First-principles data

[r2SCAN+rVV10//rev-vdW-DF2] dissociation of adsorbed CH3CHCH into adsorbed CH3CCH and H on the Si/Ti-terminated Ti5Si3(0001) surface (remark: not checked against measurements; run without spin, with rev-vdW-DF2's change with spin added; the program warned about an electronic state): reaction energy E_rxn, non-interacting separate adsorbates = -2.11 eV
[RPBE//rev-vdW-DF2] SiHCl2–H bond-breaking step SiH2Cl2* → SiHCl2* + H* on Si-terminated CoSi2(111) with 3.6 CO nm⁻² preadsorbed, slab cell with a surface area of 1.12 nm² (remark: not checked against measurements): reaction energy E_rxn, non-interacting separate adsorbates = -0.15 eV
[r2SCAN+rVV10//rev-vdW-DF2] dissociation of adsorbed N2O to adsorbed N2 and O on Rh(111) with 1.9 preadsorbed acetylacetonate ligands per nm², 1.57 nm² cell, acac: acetylacetonate (remark: not checked against measurements; the slab's lower magnetic state isn't used): reaction energy E_rxn, non-interacting separate adsorbates = -2.66 eV
[r2SCAN+rVV10//rev-vdW-DF2] Al(N(CH3)2)2* + ZrF4* → Al(N(CH3)2)2F* + ZrF3* on Al-terminated D0_23 ZrAl3(110) (remark: this method puts whole depositions too far uphill): reaction energy E_rxn, non-interacting separate adsorbates = 0.37 eV
[rev-vdW-DF2//r2SCAN+rVV10] bare TiN(100) facet, reaction TiCl3* → TiCl2* + Cl* (further dissociation; following TiCl4 → TiCl3* + Cl*; the grafted Ti is bonded to one N of the surface), in-plane supercell area 1.16 nm² (remark: not checked against measurements): reaction energy (negative = exothermic) = 0.91 eV, ΔE_rxn, product at the best site found = 0.72 eV
[optB88-vdW//rev-vdW-DF2] Al(CH3)2Cl* + RuCl2(CO)3* → Al(CH3)2Cl2* + RuCl(CO)3* step on the (110) surface of RuAl with mixed Al/Ru termination (remark: this method puts whole depositions too far uphill; a bond is so stretched that an adsorbate may be little more than its pieces): reaction energy E_rxn, non-interacting separate adsorbates = -0.34 eV
[rev-vdW-DF2] *H2O → *OH + *H on NiAl(100) (Al-terminated) (remark: not checked against measurements): reaction energy E_rxn, non-interacting separate adsorbates = -1.54 eV
[RPBE//r2SCAN+rVV10] amorphous SiO2 with 4.1 OH per nm², reaction O-H* + O-B(NMe2)2* → (O)2B(NMe2)* + HNMe2 (later ligand exchange; following O-H* + B(NMe2)3 → O-B(NMe2)2* + HNMe2; the grafted B is bonded to one O of the surface), 1.45 nm² cell (remark: not checked against measurements; one patch of a glass that a learned potential made): ΔE_rxn (to separated products) = -0.39 eV, reaction energy to separated products at the most favourable site found = -0.77 eV, reaction energy to the adsorbed products, before desorption = -0.10 eV, ΔE for desorption of the volatile product = -0.28 eV
[RPBE//rev-vdW-DF2] reaction Si3H8* → SiH3SiH2* + SiH3* on Si-terminated IrSi(011) (axes b < a < c) precovered with 7.6 Si per nm², slab cell with a surface area of 1.57 nm² (remark: not checked against measurements): reaction energy E_rxn, non-interacting separate adsorbates = -1.10 eV
[optB88-vdW//rev-vdW-DF2] reaction Zr(CH3O)(MeCp)2* → Zr(MeCp)2* + CH3O* on Si-terminated ZrSi2(021) (axes c < a < b) (remark: this method puts whole depositions too far uphill): reaction energy E_rxn, non-interacting separate adsorbates = -0.52 eV
[r2SCAN+rVV10//rev-vdW-DF2] H loss from CHOH* to give HCO* and H* on the N-terminated (10-11) facet of epsilon-TaN (remark: not checked against measurements): reaction energy E_rxn, non-interacting separate adsorbates = -2.16 eV
[rev-vdW-DF2] CHCHCHCHCHCH* → CHCHCHCHCHC* + H* on Pt(111) (remark: not checked against measurements): reaction energy E_rxn, non-interacting separate adsorbates = -0.07 eV
[r2SCAN+rVV10//rev-vdW-DF2] reaction AlH(dmap)* → Al(dmap)* + H* on Al-terminated Ni2Al3(10-11), dmap: 1-dimethylamino-2-propoxide (remark: this method puts whole depositions too far uphill): reaction energy E_rxn, non-interacting separate adsorbates = 0.11 eV
[rev-vdW-DF2] the reaction cyclo[CCCHCHCHCH]* → cyclo[CCCCHCHCH]* + H* on Si-terminated tetragonal WSi2(112) precovered with 14.5 Si per nm², 1.24 nm² cell (remark: not checked against measurements; the surface itself rearranges; an adsorbed state may be short-lived; the layer rearranges into a lower form than its reference; the search may have missed a lower arrangement of the layer): reaction energy E_rxn, non-interacting separate adsorbates = 0.31 eV
[rev-vdW-DF2] splitting of adsorbed N2 into 2 adsorbed nitrogen atoms on the ruthenium (10-15) surface carrying 8.9 NH species per square nanometer, slab cell with a surface area of 1.35 nm² (remark: not checked against measurements; the layer rearranges into a higher form than its reference, and a lower one may exist): reaction energy E_rxn, non-interacting separate adsorbates = -0.12 eV
[rev-vdW-DF2] CHCCHCHCCH2C* → CCH2CCHCHCC* + H* on Ir(100) (remark: not checked against measurements): reaction energy E_rxn, non-interacting separate adsorbates = 0.28 eV